Calculated properties

When orthorhombic PbMgO3 (Pnma, no. 62) (at 5 GPa) is calculated with r²SCAN, the enthalpy relative to the R3c phase is 110.5 meV per atom.